Simulation summary

4H-SiC(10-10), 5.3 Å film, hydrogen-capped by MS2 => E_vac − E_VBM 5.40 eV
InGaAsSb (R3m), (11-20) surface, 8.8 Å film by LAK => E_vac − E_VBM 4.97 eV
cotunnite-type CaF2(010), 3.6 Å film by HSE06@PBE => E_vac − E_VBM 11.02 eV; vs experimental value: CaF2 (Fm-3m): ionisation energy = 11.96 eV (printed as work function, counted from valence band top)
SnGe2C3(010) (Imm2), 10.0 Å film, hydrogen-capped by HSE06@PBE => E_vac − E_VBM 4.80 eV
MgSiAs2, (11-20) surface slab, about 10 Å thick (on the ordered crystal's own axes), with P for the outermost As by HSE => E_vac − E_VBM 5.16 eV
matlockite-type BiOI, free-standing 2D crystal, 3 layers by revPBE+D3(BJ) => E_vac − E_VBM 6.49 eV
ZnSn2O5 (Cmcm), (001) surface, 10.4 Å film by GGA-PBE => E_vac − E_VBM 6.58 eV
Ga2AsN(010) (Cm), 5.3 Å film by HSE06@PBE => E_vac − E_VBM 5.92 eV